Calculated properties

Ca3Au2Si4 in C2/m | r²SCAN | principal component of the electric field gradient at the gold site 37.6 ×10²¹ V/m² | Au quadrupolar asymmetry parameter η_Q 0.30 | abs(C_Q) for Au 497 MHz | highest nuclear quadrupole resonance frequency of gold 252 MHz
SrFeN2 in P2_1/c | r²SCAN | principal component of the electric field gradient at the strontium site -4.43 ×10²¹ V/m² | Sr quadrupolar asymmetry parameter η_Q 0.38 | abs(C_Q) for Sr 32.7 MHz | highest nuclear quadrupole resonance frequency of strontium 5.38 MHz | principal component of the electric field gradient at the iron site -2.26 ×10²¹ V/m² | Fe quadrupolar asymmetry parameter η_Q 0.49
Cs2OsBrCl5 in I4mm | r2SCAN+rVV10 | principal component of the electric field gradient at the cesium site -2.39 ×10²¹ V/m² | Cs quadrupolar asymmetry parameter η_Q 0.40 | abs(C_Q) for Cs 0.198 MHz | highest nuclear quadrupole resonance frequency of cesium 0.042 MHz | principal component of the electric field gradient at the osmium site 37.5 ×10²¹ V/m² | Os quadrupolar asymmetry parameter η_Q 0.10
MgVO3 in P-1 | r2SCAN+U | principal component of the electric field gradient at the magnesium site -0.88 ×10²¹ V/m² | Mg quadrupolar asymmetry parameter η_Q 0.55 | abs(C_Q) for Mg 4.21 MHz | highest nuclear quadrupole resonance frequency of magnesium 1.20 MHz | principal component of the electric field gradient at the vanadium site 3.79 ×10²¹ V/m² | V quadrupolar asymmetry parameter η_Q 0.54
IrPt2Ge4 in C2/m | r²SCAN | principal component of the electric field gradient at the iridium site 21.8 ×10²¹ V/m² | Ir quadrupolar asymmetry parameter η_Q 0.75 | abs(C_Q) for Ir 430 MHz | highest nuclear quadrupole resonance frequency of iridium 234 MHz | principal component of the electric field gradient at the platinum site 17.4 ×10²¹ V/m² | Pt quadrupolar asymmetry parameter η_Q 0.67
La2RhAuGa in P2_1/m | r²SCAN | principal component of the electric field gradient at the gold site 17.1 ×10²¹ V/m² | Au quadrupolar asymmetry parameter η_Q 0.19 | abs(C_Q) for Au 226 MHz | highest nuclear quadrupole resonance frequency of gold 114 MHz
LaNiAuSi2 in I-4m2 | r²SCAN | principal component of the electric field gradient at the lanthanum site 0.43 ×10²¹ V/m² | abs(C_Q) for La 2.12 MHz | highest nuclear quadrupole resonance frequency of lanthanum 0.454 MHz
HgAu2Cl8 in C2/c | r2SCAN+rVV10 | principal component of the electric field gradient at the mercury site 2.44 ×10²¹ V/m² | Hg quadrupolar asymmetry parameter η_Q 0.73 | abs(C_Q) for Hg 22.8 MHz | highest nuclear quadrupole resonance frequency of mercury 12.4 MHz | principal component of the electric field gradient at the gold site -3.22 ×10²¹ V/m² | Au quadrupolar asymmetry parameter η_Q 0.90
BaYPt2Zn2 in P-3m1 | r²SCAN | principal component of the electric field gradient at the platinum site 17.1 ×10²¹ V/m² | Pt quadrupolar asymmetry parameter η_Q 0.00
ZrPtZn11 in C2/m | r²SCAN | principal component of the electric field gradient at the platinum site -4.34 ×10²¹ V/m² | Pt quadrupolar asymmetry parameter η_Q 0.46
CsNaHgTe2 in I-4m2 | r2SCAN+rVV10 | principal component of the electric field gradient at the mercury site 1.84 ×10²¹ V/m² | Hg quadrupolar asymmetry parameter η_Q 0.00 | abs(C_Q) for Hg 17.3 MHz | highest nuclear quadrupole resonance frequency of mercury 8.63 MHz
MnSbO4 in I4_1md | r2SCAN+U | principal component of the electric field gradient at the manganese site -3.83 ×10²¹ V/m² | Mn quadrupolar asymmetry parameter η_Q 0.58 | abs(C_Q) for Mn 30.5 MHz | highest nuclear quadrupole resonance frequency of manganese 8.65 MHz | principal component of the electric field gradient at the antimony site -4.92 ×10²¹ V/m² | Sb quadrupolar asymmetry parameter η_Q 0.39